DFT results

In2Ir(101) (I4/mcm), 12.8 Å film | GAM (remark: doubtful: it includes the strain energy of another functional's geometry) | E_surf: 0.95 J/m^2
BiNiLa(110) (F-43m), 4.7 Å film | HSE06+BSE (remark: doubtful) | binding energy of the lowest zero-momentum exciton: 0.399 eV | optical gap (lowest bright exciton): 0.622 eV
TaTiB3(001) (Cmcm), 6.1 Å film | HSE03 | electronic DOS in a window of about ±0.2 eV centered on the Fermi energy: 0.332 states/eV per atom
Nb3Ir (Pm-3n), Bi substituting for Ir, 1 in 8 | SevenNet-0 (machine-learned potential) | substitution energy: 2.38 eV
CaMgIn (P-62m), (10-10) surface, 20.7 Å film | HSE06 (remark: doubtful: it includes the strain energy of another functional's geometry) | E_surf: 0.87 J/m^2
HfZrTiTe6 (P3m1), Y substituting for Hf, 1 in 4 | r²SCAN+D3(BJ) | substitution energy: -0.81 eV
ZnCd2MgSe4(11-20) (P3m1), 6.3 Å film | r2SCAN | IP: 6.16 eV
AlAu6Pd2(100) (C2/m), 7.0 Å film | r²SCAN+SOC | electronic DOS in a window of about ±0.2 eV centered on the Fermi energy: 0.324 states/eV per atom
La6CN2(100) (P-1), 10.7 Å film | PBEsol | electronic DOS in a window of about ±0.2 eV centered on the Fermi energy: 0.979 states/eV per atom
Hf2TaSn2Se10 (C2/m), sheet, 1 layer | r2SCAN (remark: doubtful: it includes the strain energy of another functional's geometry) | formation energy: -0.93 eV atom⁻¹
cubic double perovskite TaAlSr2O6, substitutional indium impurity at the aluminum site (InAl), 1 in 4 | BEEF-vdW (remark: doubtful: it includes the strain energy of another functional's geometry) | substitution energy: 4.85 eV
Cd3ZnS4 (Pm), neutral Cd vacancy (site 6 of 6), 32-atom cell | r2SCAN | calculated energy gap between occupied and unoccupied states: 0.000 eV
Ca4RhAg3 (R-3m) | PET-OMAD-S (machine-learned potential) | V/N: 22.7 Å^3/atom
Co2YP2 (P-3m1) | HSE06 | electronic DOS in a window of about ±0.4 eV centered on the Fermi energy: 0.454 states/eV per atom
Nb2CSe2 (P-3m1) | HSEsol | electronic DOS in a window of about ±0.2 eV centered on the Fermi energy: 0.175 states/eV per atom
Al2Sc3YN6 (Cm) | HSE06 | formation energy: -1.64 eV atom⁻¹
Hf6BGe2 (P31m), neutral Hf vacancy (14-fold site), 27-atom cell | r2SCAN | largest atomic shift in the host crystal: 0.101 Å
NiMoNb3Ti (I4/mmm) | HSE06 | formation energy: -0.10 eV atom⁻¹
ScPd4Au (Cmmm), (100) surface, 6.0 Å film | r2SCAN | electronic DOS in a window of about ±0.2 eV centered on the Fermi energy: 0.444 states/eV per atom
Fe3MnSi8 (P4/mmm), substitutional arsenic impurity at the silicon site (AsSi) (site 1 of 4), 6.25% As | PBEsol | unit-cell edge length a: 2.701 Å | unit-cell edge length c: 20.40 Å | avg. dopant–NN distance (5 neighbors): 2.371 Å | change in average atomic volume: 0.854 %
MoZrS2Te2 (P3m1), neutral sulfur vacancy (VS) (next to 3 Mo), 24-atom cell, from the pure elements | SevenNet-0 (machine-learned potential) (remark: doubtful: it includes the strain energy of another functional's geometry) | E_f: 2.85 eV
FeLiPO4 (Cmcm), substitutional gallium impurity at the iron site (GaFe), 1 in 4 | r2SCAN | total spin magnetic moment of the cell: 11 μ_B | largest local magnetic moment (spin contribution): 3.434 μ_B
In2Pt3PdCa4 (P1) | r2SCAN | electronic DOS in a window of about ±0.4 eV centered on the Fermi energy: 0.358 states/eV per atom | Voigt–Reuss–Hill shear modulus: 30.48 GPa | VRH-averaged elastic modulus E: 80.36 GPa | ΔH_mix relative to Ca2Pt2In (C2/c) and Ca2Pd2In (C2/c): -2.010 meV atom⁻¹ | Hill-averaged Poisson ratio: 0.318 | aggregate compressional wave velocity V_P: 3.800 km/s
AlSr2BaO4F (I4/mcm) | HSE06 | calculated maximum bandgap in the neighbourhood of the Fermi energy: 6.118 eV | calculated energy gap between occupied and unoccupied states: 6.118 eV